We ran r2SCAN, harmonic on intermetallic Hf₂Au (I4/mmm, No. 139) and found that its r2SCAN rms vibrational amplitude of Au per Cartesian direction at 298 K is 0.112 Å.